DFT results

DFT (r2SCAN) gives ZrTiN2 [P-6m2] (on the lattice of ZrMoN2) an electronic density of states near the Fermi level (within about 0.2 eV) of 0.440 states/eV per atom, an average v_F of 3.741 10⁵ m/s, a direction-averaged ω_p of 4.525 eV, a Drude ħω_p (ab-plane component) of 3.903 eV, an ω_p ∥ c of 5.564 eV and a (ρλ)_avg over directions of 11.14 10⁻¹⁶ Ω m².
DFT (r2SCAN) predicts that MgHg [Pm-3m] has an electronic density of states near the Fermi level (within about 0.2 eV) of 0.323 states/eV per atom and an average v_F of 14.83 10⁵ m/s.
DFT (LDA) predicts that PtAgCu2 [No. 119] has an electronic density of states near the Fermi level (within about 0.2 eV) of 0.341 states/eV per atom and an average v_F of 7.938 10⁵ m/s.
DFT (LDA) predicts that WGeSi [No. 43] (keeping the TiGeSi lattice) has an electronic density of states near the Fermi level (within about 0.2 eV) of 0.321 states/eV per atom.
DFT (LDA) predicts that Ta2WN3 [No. 187] has an electronic density of states near the Fermi level (within about 0.2 eV) of 0.365 states/eV per atom.
DFT (LDA) gives fcc Zr an electronic density of states near the Fermi level (within about 0.2 eV) of 1.432 states/eV per atom, an average v_F of 5.093 10⁵ m/s, a direction-averaged ω_p of 6.926 eV and a (ρλ)_avg over directions of 5.644 10⁻¹⁶ Ω m².
DFT-PBEsol gives NaHg2 [No. 227] (keeping the NaAg2 lattice) an electronic density of states near the Fermi level (within about 0.2 eV) of 0.310 states/eV per atom.
DFT (r2SCAN) predicts that Pt [Fm-3m] (at 10 GPa) has an electronic density of states near the Fermi level (within about 0.2 eV) of 1.673 states/eV per atom and an average v_F of 4.481 10⁵ m/s.
WC gives Li2AuSn [No. 216] an electronic density of states near the Fermi level (within about 0.2 eV) of 0.251 states/eV per atom and an average v_F of 10.59 10⁵ m/s.
DFT-PBEsol predicts that Sb2AlP3 [No. 119] has an electronic density of states near the Fermi level (within about 0.2 eV) of 0.259 states/eV per atom.
DFT (r2SCAN) gives TaNbGe [P3m1] an electronic density of states near the Fermi level (within about 0.2 eV) of 0.439 states/eV per atom, an average v_F of 4.675 10⁵ m/s, a shear modulus (VRH average) of 36.28 GPa, a Hill Young's modulus E_H of 101.3 GPa, an elastic modulus C11 of 200.7 GPa and an elastic modulus C12 of 124.5 GPa.
DFT-PBEsol predicts that RhCuAg2 [No. 123] has an electronic density of states near the Fermi level (within about 0.2 eV) of 0.844 states/eV per atom, an average v_F of 3.791 10⁵ m/s, a spin polarisation near the Fermi level of -25.79 %, a shear modulus (VRH average) of 51.19 GPa, a Hill Young's modulus E_H of 138.9 GPa and an elastic modulus C11 of 245.5 GPa.